Simulation summary

4H-SiC, applied [11-20]–[1-100] shear of +2.4%
functional: LDA
energy difference ΔE with respect to the unstrained lattice: 3.606 meV/atom
shear stress: 4.725 GPa

MoSTe [No. 160], uniaxial [1-100] strain of +2%
functional: rVV10
energy difference ΔE with respect to the unstrained lattice: 3.673 meV/atom
uniaxial stress (tension positive): 2.649 GPa